Calculated properties

We ran r2SCAN+rVV10 on rhombohedral La2OSeF2 (R-3m) and found that its mh* (harmonic average over directions) is 1.213 m₀.
When Ru5Ni (P-6m2) (+1.2% uniaxial strain along [1-100]) is calculated with r2SCAN+rVV10, the volume per atom is 13.1 Å³/atom.